Computed values

## amorphous Ga2O3, Ga atom (with a share of the trapped electrons; neighbours O at 1.85, 1.93 and 1.99 Å; nearest metal Ga at 2.47 Å; 1.46 Å from the defect) at an O vacancy with one H 2.4 Å away (charge -1; as H on metal; the missing O was bonded to 4 Ga; the metals nearest to the vacant site are Ga at 1.2 Å, Ga at 1.5 Å, Ga at 3.2 Å, Ga at 3.4 Å and Ga at 3.4 Å)
r²SCAN results
remark: a learned potential made the glass; metals trap two of the electrons
increase in s-electron count within the atomic sphere relative to the same atom without the defect: 0.08

## non-crystalline In–Ga–Zn oxide with [In]:[Ga]:[Zn] = 3:2:1, In atom (with a share of the trapped electrons; neighbours O at 2.10, 2.20 and 2.21 Å; nearest metal Ga at 2.74 Å; 2.1 Å from the defect) at an O vacancy holding one H (charge -1; as H on metal; the missing O was bonded to 2 In and 2 Ga; nearest metals Ga at 1.6 Å, In at 2.1 Å, Ga at 2.2 Å, In at 2.8 Å and Zn at 3.4 Å)
r²SCAN results
remark: a learned potential made the glass; it may ionize in a larger cell; metals trap two of the electrons, and in HSE06 such forms are almost never as stable as charge +1
increase in s-electron count within the atomic sphere relative to the same atom without the defect: 0.20

## amorphous ternary oxide containing indium and gallium in a mole ratio of 1 to 2, Ga atom (with a share of the trapped electrons; neighbours O at 1.83, 1.90 and 1.96 Å; nearest metal Ga at 2.41 Å; 2.01 Å from the defect) at an O vacancy (charge 0; the missing O was bonded to 3 Ga; nearest metals Ga at 1.6 Å, Ga at 2.0 Å, Ga at 2.1 Å, In at 3.3 Å and Ga at 3.4 Å)
r²SCAN results
remark: a learned potential made the glass; includes a lasting rearrangement of the glass
increase in s-electron count within the atomic sphere relative to the same atom without the defect: 0.10

## amorphous In-Ga-Zn oxide (In:Ga:Zn = 5:1:6), Zn atom (with a share of the trapped electrons; neighbours O at 1.93, 1.95 and 2.40 Å; nearest metal Ga at 2.42 Å; 1.56 Å from the defect) at an O vacancy with one H 2.0 Å away (charge -1; as H on metal; the missing O was bonded to 1 In, 1 Ga and 1 Zn; the metals nearest to the vacant site are Zn at 1.6 Å, Ga at 1.7 Å, In at 2.3 Å, Zn at 3.4 Å and In at 3.4 Å)
r²SCAN results
remark: a learned potential made the glass; it may ionize in a larger cell; metals trap two of the electrons, and in HSE06 such forms are almost never as stable as charge +1
increase in s-electron count within the atomic sphere relative to the same atom without the defect: 0.06

## amorphous form of InGaZnO4, Zn atom (with a share of the trapped electrons; neighbours O at 1.98, 2.01 and 2.10 Å; nearest metal Ga at 2.50 Å; 1.64 Å from the defect) at an O vacancy with one H 2.2 Å away (charge -1; as H on metal; the missing O was bonded to 1 Ga and 2 Zn; the metals nearest to the vacant site are Zn at 1.6 Å, Ga at 1.7 Å, Zn at 1.7 Å, Zn at 2.7 Å and Zn at 3.3 Å)
r²SCAN results
remark: a learned potential made the glass; it may ionize in a larger cell; metals trap two of the electrons, and in HSE06 such forms are almost never as stable as charge +1
increase in s-electron count within the atomic sphere relative to the same atom without the defect: 0.07

## non-crystalline In–Ga–Zn oxide with [In]:[Ga]:[Zn] = 2:3:1, Ga atom (with a share of the trapped electrons; neighbours O at 1.84, 1.88 and 1.89 Å; nearest metal In at 2.63 Å; 4.05 Å from the defect) at interstitial H (charge -1; as a hydroxyl; nearest metals Zn at 2.3 Å, Zn at 2.4 Å, Ga at 2.5 Å, Ga at 2.6 Å and Zn at 2.7 Å)
r²SCAN results
remark: a learned potential made the glass; metals trap two of the electrons, and in HSE06 such forms are almost never as stable as charge +1
increase in s-electron count within the atomic sphere relative to the same atom without the defect: 0.07

## amorphous ternary oxide containing indium and zinc in a mole ratio of 5 to 1, In atom (with a share of the trapped electrons; neighbours O at 2.16, 2.26, 2.26 and 2.37 Å; H at 2.21 Å; nearest metal In at 2.77 Å; 1.86 Å from the defect) at an O vacancy holding one H (charge -1; as H on metal; the missing O was bonded to 4 In; nearest metals In at 1.9 Å, In at 2.0 Å, In at 2.3 Å, In at 2.9 Å and Zn at 3.7 Å)
r²SCAN results
remark: a learned potential made the glass; it may ionize in a larger cell; metals trap two of the electrons, and in HSE06 such forms are almost never as stable as charge +1
increase in s-electron count within the atomic sphere relative to the same atom without the defect: 0.12

## non-crystalline In–Ga–Zn oxide with [In]:[Ga]:[Zn] = 1:4:1, Zn atom (with a share of the trapped electrons; neighbours O at 2.06, 2.16, 2.21, 2.22 and 2.41 Å; nearest metal Ga at 2.56 Å; 5.58 Å from the defect) at interstitial H (charge -1; as a hydroxyl; nearest metals Ga at 2.4 Å, Ga at 2.6 Å, Zn at 2.7 Å, Ga at 2.8 Å and In at 3.0 Å)
r²SCAN results
remark: a learned potential made the glass; it may ionize in a larger cell; metals trap two of the electrons, and in HSE06 such forms are almost never as stable as charge +1
increase in s-electron count within the atomic sphere relative to the same atom without the defect: 0.05

## non-crystalline In–Ga–Zn oxide with [In]:[Ga]:[Zn] = 4:1:1, Ga atom (with a share of the trapped electrons; neighbours O at 1.94, 1.95, 1.97 and 2.19 Å; nearest metal In at 2.81 Å; 1.69 Å from the defect) at an O vacancy with one H 2.6 Å away (charge -1; as H on metal; the missing O was bonded to 3 In and 1 Zn; the metals nearest to the vacant site are Ga at 1.7 Å, In at 1.7 Å, In at 2.5 Å, In at 2.9 Å and Zn at 3.2 Å)
r²SCAN results
remark: a learned potential made the glass; metals trap two of the electrons, and in HSE06 such forms are almost never as stable as charge +1
increase in s-electron count within the atomic sphere relative to the same atom without the defect: 0.08

## non-crystalline In–Ga–Zn oxide with [In]:[Ga]:[Zn] = 3:1:2, In atom (with a share of the trapped electrons; neighbours O at 2.12, 2.13, 2.14 and 2.29 Å; nearest metal Ga at 2.64 Å; 1.69 Å from the defect) at an O vacancy (charge 0; the missing O was bonded to 2 In, 1 Ga and 1 Zn; nearest metals In at 1.7 Å, Ga at 1.8 Å, In at 2.7 Å, Zn at 2.7 Å and Ga at 3.6 Å)
r²SCAN results
remark: a learned potential made the glass
increase in s-electron count within the atomic sphere relative to the same atom without the defect: 0.11

## amorphous ternary oxide containing indium and gallium in a mole ratio of 1 to 1, Ga atom (with a share of the trapped electrons; neighbours O at 1.88, 1.95 and 1.99 Å; nearest metal Ga at 2.55 Å; 1.69 Å from the defect) at an O vacancy (charge 0; the missing O was bonded to 1 In and 2 Ga; nearest metals Ga at 1.5 Å, Ga at 1.7 Å, In at 2.3 Å, In at 3.5 Å and In at 3.6 Å)
r²SCAN results
remark: a learned potential made the glass
increase in s-electron count within the atomic sphere relative to the same atom without the defect: 0.10

## amorphous ternary oxide containing indium and zinc in a mole ratio of 1 to 5, Zn atom (with a share of the trapped electrons; neighbours O at 1.91 and 2.03 Å; nearest metal Zn at 2.34 Å; 2.6 Å from the defect) at interstitial H (charge -1; as a hydroxyl; nearest metals Zn at 2.3 Å, Zn at 2.3 Å, Zn at 2.6 Å, In at 2.6 Å and In at 2.6 Å)
r²SCAN results
remark: a learned potential made the glass; metals trap two of the electrons, and in HSE06 such forms are almost never as stable as charge +1
increase in s-electron count within the atomic sphere relative to the same atom without the defect: 0.15

## amorphous In-Ga-Zn oxide (In:Ga:Zn = 4:2:3), In atom (with a share of the trapped electrons; neighbours O at 2.13, 2.17 and 2.25 Å; nearest metal In at 2.95 Å; 1.88 Å from the defect) at an O vacancy with one H 3.5 Å away (charge -1; as H on metal; the missing O was bonded to 3 In and 1 Zn; the metals nearest to the vacant site are In at 1.9 Å, In at 2.2 Å, In at 2.2 Å, In at 2.4 Å and Zn at 2.9 Å)
r²SCAN results
remark: a learned potential made the glass; it may ionize in a larger cell; metals trap two of the electrons, and in HSE06 such forms are almost never as stable as charge +1
increase in s-electron count within the atomic sphere relative to the same atom without the defect: 0.18

## amorphous ternary oxide containing indium and gallium in a mole ratio of 3 to 1, In atom (with a share of the trapped electrons; neighbours O at 2.08, 2.18 and 2.24 Å; nearest metal In at 2.97 Å; 1.56 Å from the defect) at an O vacancy (charge 0; the missing O was bonded to 3 In; nearest metals In at 1.6 Å, In at 2.2 Å, In at 2.6 Å, In at 2.8 Å and Ga at 3.0 Å)
r²SCAN results
remark: a learned potential made the glass
increase in s-electron count within the atomic sphere relative to the same atom without the defect: 0.20

## amorphous ternary oxide containing gallium and zinc in a mole ratio of 1 to 1, Ga atom (with a share of the trapped electrons; neighbours O at 1.87, 1.93 and 2.02 Å; nearest metal Zn at 2.50 Å; 1.72 Å from the defect) at an O vacancy holding one H (charge -1; as H on metal; the missing O was bonded to 2 Ga and 1 Zn; nearest metals Zn at 1.7 Å, Ga at 1.7 Å, Ga at 2.1 Å, Zn at 3.4 Å and Ga at 3.5 Å)
r²SCAN results
remark: a learned potential made the glass; metals trap two of the electrons
increase in s-electron count within the atomic sphere relative to the same atom without the defect: 0.17

## amorphous ternary oxide containing indium and gallium in a mole ratio of 1 to 5, Ga atom (with a share of the trapped electrons; neighbours O at 1.88, 1.89 and 1.96 Å; nearest metal Ga at 2.41 Å; 2.7 Å from the defect) at interstitial H (charge -1; as a hydroxyl; nearest metals Ga at 2.3 Å, Ga at 2.5 Å, Ga at 2.6 Å, Ga at 2.7 Å and Ga at 2.7 Å)
r²SCAN results
remark: a learned potential made the glass; metals trap two of the electrons, and in HSE06 such forms are almost never as stable as charge +1; includes a lasting rearrangement of the glass
increase in s-electron count within the atomic sphere relative to the same atom without the defect: 0.12